| Formula | Space group | System | Method | Remark | ¹⁷O quadrupole coupling constant [MHz] | Site spin magnetisation (Voronoi-cell integration) [electrons] |
|---|---|---|---|---|---|---|
| monoclinic hafnium oxide | - | Au on the Hf site (Au_Hf), charge -2, spin 1/2, about C1 symmetry, nucleus: O with 2 Hf at 1.98 to 2.10 Å and 1 Au at 2.06 Å, 2.06 Å from the atom with the most spin | r²SCAN on HSE06 geometries | - | -3.97 | 0.096 |
| α-quartz SiO2 | P3221 | Os on Si's site, charge +1, spin 1/2, about C2 symmetry, nucleus: O with 1 Si at 1.67 Å and 1 Os at 1.80 Å, 1.8 Å from the atom with the most spin, mean of 2 alike | r²SCAN on HSE06 geometries | - | -5.13 | 0.086 |
| α-alumina | - | Al vacancy (V_Al), charge -1, spin 1, about C1 symmetry, nucleus: O with 4 Al at 1.85 to 2.08 Å, 2.3 Å from the atom with the most spin, mean of 2 alike | r²SCAN on HSE06 geometries | - | 3.19 | 0.130 |
| wurtzite zinc oxide | P6₃mc | complex formed by Cu on the Zn site and F on the O site (Cu_Zn–F_O), charge +1, spin 1/2, about Cs symmetry, nucleus: O with 4 Zn at 1.97 to 1.98 Å, 5.05 Å from the atom with the most spin | r²SCAN on HSE06 geometries | - | -0.47 | 0.007 |
| IGZO | P2/m | complex formed by Al on the Ga site and the F interstitial (Al_Ga–Fᵢ), Ga and Zn ordered in rows, charge 0, spin 1/2, about C1 symmetry, nucleus: O with 1 Ga at 1.83 Å, 1 Al at 2.07 Å and 1 Zn at 2.20 Å, with the most spin | r²SCAN on HSE06 geometries | - | -9.32 | 0.623 |
| ordered Hf₀.₅Zr₀.₅O₂ | Pc | complex formed by the O self-interstitial and the O self-interstitial (Oᵢ–Oᵢ), polar orthorhombic phase, Hf and Zr in alternate (001) planes, charge +1, spin 1/2, about C1 symmetry, nucleus: O with 1 O at 1.43 Å, 1 Zr at 2.10 Å and 1 Hf at 2.13 Å, part of the defect, 2.58 Å from the atom with the most spin | r²SCAN on HSE06 geometries | this charge is never the stable one | -17.7 | 0.035 |
| anatase TiO2 | I41/amd | Fe on Ti's site, charge 0, spin 2, about D2d symmetry, nucleus: O with 2 Ti at 1.91 to 1.95 Å and 1 Fe at 1.96 Å, 1.96 Å from the atom with the most spin, mean of 4 alike | r²SCAN on HSE06 geometries | - | -2.66 | 0.087 |
| zircon-type hafnium silicate | - | Si-on-Hf antisite (Si_Hf), charge +2, spin 1, about C1 symmetry, nucleus: O with 1 Si at 1.57 Å and 1 Hf at 2.06 Å, 2.85 Å from the atom with the most spin | r²SCAN on HSE06 geometries | a lower, rearranged state exists | -2.55 | 0.133 |
| diamond (carbon) | - | O–vacancy pair (O_C–V_C), charge -2, spin 1, about Cs symmetry, nucleus: O with 2 C at 1.40 Å, part of the defect, 2.39 Å from the atom with the most spin | r²SCAN on HSE06 geometries | - | -13.0 | 0.021 |
| monoclinic gallium oxide | - | complex formed by N on the O site and the O vacancy (N_O–V_O), charge 0, spin 1/2, on the O site with 3 Ga at a mean 1.91 Å and the O site with 4 Ga at a mean 2.01 Å, about Cs symmetry, nucleus: O with 3 Ga at 1.84 to 1.95 Å, 3.25 Å from the atom with the most spin, mean of 2 alike | r²SCAN on HSE06 geometries | this charge is never the stable one | 4.75 | 0.022 |
| bixbyite In2O3 | Ia-3 | C on O's site next to a vacancy of O, charge +1, spin 1/2, about C1 symmetry, nucleus: O with 4 In at 2.15 to 2.30 Å, 2.95 Å from the atom with the most spin | r²SCAN on HSE06 geometries | this charge is never the stable one | 3.01 | 0.049 |
| monoclinic zirconia | - | Cl on the O site (Cl_O), charge +2, spin 1/2, on the O site with 3 Zr at a mean 2.09 Å, about C1 symmetry, nucleus: O with 3 Zr at 2.05 to 2.18 Å, 2.62 Å from the atom with the most spin | r²SCAN on HSE06 geometries | this charge is never the stable one | -1.12 | 0.077 |